DFT results

SrIn2O4 (C2/m), on the lattice of SrBi2O4 by DFT-LDA => direction-averaged hole mass m_h (harmonic mean) 1.987 m0
GaS (R-3m) by r2SCAN+D3(BJ) => conduction-band effective mass 0.51 m0
MoIrCo5Al (Amm2), -1% biaxial strain in the (100) plane by GAM => atomic volume 11.7 Å3/atom
Mg4Rh2PtAu (R-3m), -0.5% biaxial strain in the (0001) plane by GGA-PBEsol => atomic volume 15.1 Å3/atom
CoPt4Ni8 (C2/m) by EAM (force field) => bulk modulus B_0 205 GPa
LuSe2 (Pma2) by vdW-DF-cx (remark: doubtful: it includes the strain energy of another functional's geometry) => E_f -1.58 eV/atom
KRuO3 (R-3) by r2SCAN meta-GGA => E_f -1.38 eV/atom
Sr3TiFe2O9 (P4/mmm), -0.8% uniaxial strain along [110] by PET-OMat-S (machine-learned potential) => atomic volume 12.0 Å3/atom